[Bi(C₂HO₄)(H₂O)₆]²⁺ in aqueous solution, dodecahedral, singlet, ligand bound by 2 carboxyl O, protonated at carboxyl O; ligand, in any protonation state: oxalate; ωB97M-V/SMD//B3LYP-D4 with no outer waters; lowest Wiberg bond order from Bi to the ligand's carboxyl O 0.18; highest Wiberg bond order from Bi to the ligand's carboxyl O 0.32; lowest Wiberg bond order from Bi to water 0.20; highest Wiberg bond order from Bi to water 0.25